## InGeSbTe3 (P3m1), on the lattice of InGeGaTe3
LDA results
mean density of states in a window of roughly ±0.2 eV centred on EF: 0.149 states/eV per atom